Computed values

With HSE, we obtain for Cd at the Ga position next to Ca at the Ga position in α-gallium nitride (charge +1, spin 3/2, about C1 symmetry, nucleus: Cd with 4 N at 2.12 to 2.17 Å, part of the defect, 4.01 Å from the atom with the most spin) (remark: a state with opposed spins is lower; the ground state is unsure; the isotropic part lacks core polarization) an isotropic hyperfine parameter a(¹¹¹Cd) of 263 MHz and a b(¹¹¹Cd) [A∥ = a + 2b] of -10.4 MHz.